r2SCAN+rVV10 predicts that Ir5Sc3Si2 (211) (space group P4/mbm, tetragonal) has a surface energy per unit area of 2.36 J/m^2.
r²SCAN gives AlV3C2 (space group P63/mmc, hexagonal) a calculated band gap of 0.00 eV.
r2SCAN+rVV10 gives the (001) surface of SnO (space group Cmce) a χ (semilocal DFT) of 3.54 eV and a semi-local DFT ionization potential (IP) of 5.18 eV. Experimentally, SnO (P4/nmm) has an electron affinity of 3.8 eV (printed film about 4 nm thick, UPS) and an ionisation energy of 4.65 eV (film, p-type, measured in air, photoelectron spectroscopy in air).
r2SCAN+D4 gives Zn7HgP8Se8S16 (space group C2, monoclinic) a V/N of 21.5 Å³/atom.
a search for surface states (r2SCAN+rVV10) gives In2Cu2Te3S (space group C2, monoclinic) (remark: may differ on a face or cut of like energy; a narrow gap among heavy atoms, without spin-orbit coupling) a calculated extension of empty surface states into the gap from the conduction band edge of 0.00 eV, a calculated extension of filled surface states into the gap from the valence band edge of 0.00 eV and a calculated total in-gap energy width of surface states of 0.00 eV.
r2SCAN, over all directions predicts that Al2HgSe2 (space group R-3m, rhombohedral) has an effective mass of electrons of 0.34 mₑ.
derived from HSE06, and from the study of doping limits (r2SCAN+rVV10, against HSE06's band edges) gives SnHgAg2Te2Se2 (space group C2, monoclinic) a width of the Fermi-level window between the doping limits of 0.37 eV.
r²SCAN predicts that Cu8Li3 (1-22) (space group P-1, triclinic) has a surface energy per unit area of 1.22 J/m^2.
r²SCAN predicts that Ga6La4O15 (011) (space group Ima2, orthorhombic) has a surface energy per unit area of 1.21 J/m^2.
HSE06 predicts that Ga4GeSb2Te (space group I-42m, tetragonal) has a magnetic moment of 0.00 Bohr magnetons per atom.
r²SCAN predicts that marcasite FeS2 (101) (no spin) has a VBM depth below vacuum of 4.95 eV.
an estimate of Ce³⁺'s light (r2SCAN+U ΔSCF and a learned potential's force constants) gives BaCN2 (space group I4/mcm, tetragonal) an estimated Stokes shift for trivalent cerium of 0.33 eV and an estimated spectral width of each of the two luminescence bands of trivalent cerium at room temperature of 226 meV.